compound & case & method & remark & result \\
\hline
4H-CSi & silicon-site vanadium neighboring silicon-site phosphorus, 4H polytype, charge +1, spin 1/2, on the quasi-cubic site of Si and the quasi-cubic site of Si, about C1 symmetry, nucleus: C with 3 Si at 1.87 to 1.89 Å and 1 V at 1.95 Å, 1.95 Å from the atom with the most spin & r2SCAN on HSE06 geometries & in a test radical the isotropic part was over 25% off the all-electron value & isotropic ¹³C hyperfine coupling a -17.4 MHz; axial ¹³C hyperfine coupling b (A∥ = a + 2b) 0.90 MHz \\
amorphous In-Ga-Zn oxide (In:Ga:Zn = 3:1:1) & O atom (bonded to 2 In and 1 Ga; to 3 In and 1 Ga without the defect; 2.32 Å from the defect) at an O vacancy (charge +2; the missing O was bonded to 2 In and 1 Ga; nearest metals Ga at 2.1 Å, In at 2.2 Å, In at 2.3 Å, In at 3.1 Å and Zn at 3.4 Å) & r2SCAN & not checked against measurements; a learned potential made the glass; without the cell's charged background, about 0.2 eV higher per unit of positive charge; with the core hole its sign may differ & initial-state O 1s binding-energy shift (relative to its element's mean in the defect-free film) 0.09 eV; initial-state O 1s binding-energy shift (relative to the same atom without the defect) 0.09 eV \\